Ba8MgZn2 intermetallic (space group C2/m, no. 12) by r²SCAN => plasma frequency 1.61 eV, rms Fermi velocity 2.32 ×10⁵ m/s, resistivity times mean free path 46.6 ×10⁻¹⁶ Ω m², lowest plasma frequency 1.25 eV, highest plasma frequency 2.03 eV, resistivity times mean free path along best axis 29.7 ×10⁻¹⁶ Ω m²
Ni2AgIn2 (space group P4/mbm) by r²SCAN => plasma frequency 5.04 eV, rms Fermi velocity 6.07 ×10⁵ m/s, resistivity times mean free path 12.5 ×10⁻¹⁶ Ω m², lowest plasma frequency 4.60 eV, highest plasma frequency 5.82 eV, resistivity times mean free path along best axis 8.45 ×10⁻¹⁶ Ω m²
Co4Ni15Ga intermetallic (space group P4/mmm, no. 123) by r²SCAN => plasma frequency 5.22 eV, rms Fermi velocity 3.48 ×10⁵ m/s, resistivity times mean free path 9.05 ×10⁻¹⁶ Ω m², lowest plasma frequency 4.63 eV, highest plasma frequency 5.50 eV, resistivity times mean free path along best axis 7.67 ×10⁻¹⁶ Ω m²
Ca3Rh2Zn intermetallic (space group R-3c, no. 167) by r²SCAN => plasma frequency 3.69 eV, rms Fermi velocity 5.50 ×10⁵ m/s, resistivity times mean free path 21.5 ×10⁻¹⁶ Ω m², lowest plasma frequency 2.46 eV, highest plasma frequency 5.37 eV, resistivity times mean free path along best axis 10.7 ×10⁻¹⁶ Ω m²
VPd8In2 intermetallic (space group C2/m, no. 12) by r²SCAN => plasma frequency 2.92 eV, rms Fermi velocity 3.28 ×10⁵ m/s, resistivity times mean free path 21.2 ×10⁻¹⁶ Ω m², lowest plasma frequency 2.75 eV, highest plasma frequency 3.05 eV, resistivity times mean free path along best axis 18.7 ×10⁻¹⁶ Ω m²
Ti3Co2Sn3 intermetallic (space group P-62m, no. 189) by r²SCAN => plasma frequency 2.48 eV, rms Fermi velocity 2.49 ×10⁵ m/s, resistivity times mean free path 21.5 ×10⁻¹⁶ Ω m², lowest plasma frequency 2.38 eV, highest plasma frequency 2.68 eV, resistivity times mean free path along best axis 15.7 ×10⁻¹⁶ Ω m²
Y4NiAl12 intermetallic (space group Im-3m, no. 229) by r²SCAN => plasma frequency 3.21 eV, rms Fermi velocity 4.75 ×10⁵ m/s, resistivity times mean free path 24.9 ×10⁻¹⁶ Ω m²
ScMg5Au6 (space group Immm) by r²SCAN => plasma frequency 6.08 eV, rms Fermi velocity 8.55 ×10⁵ m/s, resistivity times mean free path 12.2 ×10⁻¹⁶ Ω m², lowest plasma frequency 5.53 eV, highest plasma frequency 6.50 eV, resistivity times mean free path along best axis 11.0 ×10⁻¹⁶ Ω m²
vanadium tungsten boride VWB3 (space group Cmcm, no. 63) by r²SCAN => plasma frequency 5.22 eV, rms Fermi velocity 5.09 ×10⁵ m/s, resistivity times mean free path 9.79 ×10⁻¹⁶ Ω m², lowest plasma frequency 4.14 eV, highest plasma frequency 5.89 eV, resistivity times mean free path along best axis 7.74 ×10⁻¹⁶ Ω m²
copper antimonide Cu11Sb3 (space group Amm2, no. 38) by r²SCAN => plasma frequency 4.59 eV, rms Fermi velocity 7.21 ×10⁵ m/s, resistivity times mean free path 17.8 ×10⁻¹⁶ Ω m², lowest plasma frequency 3.64 eV, highest plasma frequency 5.69 eV, resistivity times mean free path along best axis 13.0 ×10⁻¹⁶ Ω m²
chromium cobalt boride Cr2Co21B6 (space group Fm-3m, no. 225) by r²SCAN => plasma frequency 3.21 eV, rms Fermi velocity 1.98 ×10⁵ m/s, resistivity times mean free path 13.1 ×10⁻¹⁶ Ω m², spin polarisation of current 63 %
lanthanum palladium silver silicide La2Pd4AgSi3 (space group P-4m2, no. 115) by r²SCAN => plasma frequency 4.28 eV, rms Fermi velocity 4.99 ×10⁵ m/s, resistivity times mean free path 14.6 ×10⁻¹⁶ Ω m², lowest plasma frequency 3.29 eV, highest plasma frequency 4.70 eV, resistivity times mean free path along best axis 12.3 ×10⁻¹⁶ Ω m²
Ti2Ir3Pt3 intermetallic (space group Pmmm, no. 47) by r²SCAN => plasma frequency 4.84 eV, rms Fermi velocity 5.54 ×10⁵ m/s, resistivity times mean free path 12.2 ×10⁻¹⁶ Ω m², lowest plasma frequency 4.23 eV, highest plasma frequency 5.33 eV, resistivity times mean free path along best axis 10.3 ×10⁻¹⁶ Ω m²
scandium manganese iridium silicide Sc2MnIr3Si4 (space group P-4m2, no. 115) by r²SCAN => plasma frequency 3.00 eV, rms Fermi velocity 3.20 ×10⁵ m/s, resistivity times mean free path 19.1 ×10⁻¹⁶ Ω m², lowest plasma frequency 1.92 eV, highest plasma frequency 3.42 eV, resistivity times mean free path along best axis 15.1 ×10⁻¹⁶ Ω m²
LaZrTaIr2 (space group I-4m2) by r²SCAN => plasma frequency 4.05 eV, rms Fermi velocity 5.05 ×10⁵ m/s, resistivity times mean free path 15.5 ×10⁻¹⁶ Ω m², lowest plasma frequency 2.86 eV, highest plasma frequency 4.53 eV, resistivity times mean free path along best axis 12.6 ×10⁻¹⁶ Ω m²
Ni4Cu3Si (space group I4/mmm) by r²SCAN => plasma frequency 5.39 eV, rms Fermi velocity 5.54 ×10⁵ m/s, resistivity times mean free path 9.69 ×10⁻¹⁶ Ω m², lowest plasma frequency 4.79 eV, highest plasma frequency 6.43 eV, resistivity times mean free path along best axis 6.92 ×10⁻¹⁶ Ω m²
Ba8Rh2Ir intermetallic (space group C2/m, no. 12) by r2SCAN+rVV10 => plasma frequency 1.63 eV, rms Fermi velocity 2.57 ×10⁵ m/s, resistivity times mean free path 50.7 ×10⁻¹⁶ Ω m², lowest plasma frequency 1.33 eV, highest plasma frequency 1.91 eV, resistivity times mean free path along best axis 40.5 ×10⁻¹⁶ Ω m²
calcium tantalum iridium germanide Ca2TaIr4Ge3 (space group P-4m2, no. 115) by r²SCAN => plasma frequency 2.70 eV, rms Fermi velocity 2.96 ×10⁵ m/s, resistivity times mean free path 22.7 ×10⁻¹⁶ Ω m², lowest plasma frequency 1.34 eV, highest plasma frequency 3.17 eV, resistivity times mean free path along best axis 16.5 ×10⁻¹⁶ Ω m²
Sc2Mg3Cu2 intermetallic (space group Cmmm, no. 65) by r²SCAN => plasma frequency 3.79 eV, rms Fermi velocity 4.11 ×10⁵ m/s, resistivity times mean free path 16.0 ×10⁻¹⁶ Ω m², lowest plasma frequency 2.85 eV, highest plasma frequency 4.35 eV, resistivity times mean free path along best axis 13.0 ×10⁻¹⁶ Ω m²
TbAl4 intermetallic (space group Imma, no. 74) by r²SCAN => plasma frequency 3.99 eV, rms Fermi velocity 6.70 ×10⁵ m/s, resistivity times mean free path 22.8 ×10⁻¹⁶ Ω m², lowest plasma frequency 3.20 eV, highest plasma frequency 5.13 eV, resistivity times mean free path along best axis 15.0 ×10⁻¹⁶ Ω m²
Mg2SbN (space group R-3m) by r²SCAN => plasma frequency 6.43 eV, rms Fermi velocity 16.6 ×10⁵ m/s, resistivity times mean free path 19.8 ×10⁻¹⁶ Ω m², lowest plasma frequency 0.35 eV, highest plasma frequency 7.88 eV, resistivity times mean free path along best axis 13.2 ×10⁻¹⁶ Ω m²
Mg11Ni4In9 (space group Cmmm) by r²SCAN => plasma frequency 6.00 eV, rms Fermi velocity 8.35 ×10⁵ m/s, resistivity times mean free path 12.0 ×10⁻¹⁶ Ω m², lowest plasma frequency 5.42 eV, highest plasma frequency 6.98 eV, resistivity times mean free path along best axis 9.49 ×10⁻¹⁶ Ω m²
molybdenum manganese boride Mo3Mn3B8 (space group Pmm2, no. 25) by r²SCAN => plasma frequency 3.50 eV, rms Fermi velocity 3.48 ×10⁵ m/s, resistivity times mean free path 15.4 ×10⁻¹⁶ Ω m², lowest plasma frequency 1.32 eV, highest plasma frequency 4.32 eV, resistivity times mean free path along best axis 10.6 ×10⁻¹⁶ Ω m²
BaCa2Pd intermetallic (space group Cmcm, no. 63) by r²SCAN => plasma frequency 2.21 eV, rms Fermi velocity 3.81 ×10⁵ m/s, resistivity times mean free path 40.6 ×10⁻¹⁶ Ω m², lowest plasma frequency 2.11 eV, highest plasma frequency 2.31 eV, resistivity times mean free path along best axis 35.4 ×10⁻¹⁶ Ω m²
Y2ZnGa5 (space group I4mm) by r²SCAN => plasma frequency 4.96 eV, rms Fermi velocity 7.90 ×10⁵ m/s, resistivity times mean free path 17.0 ×10⁻¹⁶ Ω m², lowest plasma frequency 4.86 eV, highest plasma frequency 5.01 eV, resistivity times mean free path along best axis 16.6 ×10⁻¹⁶ Ω m²
Hf2Rh2In intermetallic (space group P4/mbm, no. 127) by r²SCAN => plasma frequency 3.91 eV, rms Fermi velocity 4.46 ×10⁵ m/s, resistivity times mean free path 15.3 ×10⁻¹⁶ Ω m², lowest plasma frequency 3.85 eV, highest plasma frequency 4.02 eV, resistivity times mean free path along best axis 14.9 ×10⁻¹⁶ Ω m²
Zr5VAu2 intermetallic (space group P-4m2, no. 115) by r²SCAN => plasma frequency 2.13 eV, rms Fermi velocity 2.49 ×10⁵ m/s, resistivity times mean free path 29.9 ×10⁻¹⁶ Ω m², lowest plasma frequency 1.74 eV, highest plasma frequency 2.31 eV, resistivity times mean free path along best axis 26.5 ×10⁻¹⁶ Ω m²
Cr2Co5Ni4 (space group C2/m) by r²SCAN => plasma frequency 2.66 eV, rms Fermi velocity 1.85 ×10⁵ m/s, resistivity times mean free path 15.2 ×10⁻¹⁶ Ω m², lowest plasma frequency 2.41 eV, highest plasma frequency 2.98 eV, resistivity times mean free path along best axis 11.7 ×10⁻¹⁶ Ω m²
La6NiSn2 intermetallic (space group Fm-3m, no. 225) by r²SCAN => plasma frequency 2.98 eV, rms Fermi velocity 3.44 ×10⁵ m/s, resistivity times mean free path 20.4 ×10⁻¹⁶ Ω m²
LiCoGa5 (space group P4/mmm) by r²SCAN => plasma frequency 5.62 eV, rms Fermi velocity 7.38 ×10⁵ m/s, resistivity times mean free path 12.6 ×10⁻¹⁶ Ω m², lowest plasma frequency 5.53 eV, highest plasma frequency 5.80 eV, resistivity times mean free path along best axis 11.3 ×10⁻¹⁶ Ω m²
yttrium scandium carbide Y2Sc2C (space group P-3m1, no. 164) by r²SCAN => plasma frequency 1.17 eV, rms Fermi velocity 1.47 ×10⁵ m/s, resistivity times mean free path 64.2 ×10⁻¹⁶ Ω m², lowest plasma frequency 0.48 eV, highest plasma frequency 1.40 eV, resistivity times mean free path along best axis 49.0 ×10⁻¹⁶ Ω m²
MnGe (space group C2/m) by r²SCAN => plasma frequency 2.33 eV, rms Fermi velocity 3.28 ×10⁵ m/s, resistivity times mean free path 31.8 ×10⁻¹⁶ Ω m², lowest plasma frequency 1.71 eV, highest plasma frequency 3.20 eV, resistivity times mean free path along best axis 17.9 ×10⁻¹⁶ Ω m²